Q: What does HSE06 hybrid DFT give for a pair made of Hf substituting for Al and Be substituting for Al (Hf_{Al}–Be_{Al}) in AlN (aluminium nitride) (charge -1, spin 1/2, about C1 symmetry, nucleus: Al with 4 N at 1.87 to 1.90 Å, 5.36 Å from the atom with the most spin) (remark: the isotropic part lacks core polarization)?
A: The principal ²⁷Al hyperfine value (smallest in size) is 17.2 MHz, the principal ²⁷Al hyperfine value (middle in size) is 17.3 MHz and the principal ²⁷Al hyperfine value (largest in size) is 20.0 MHz.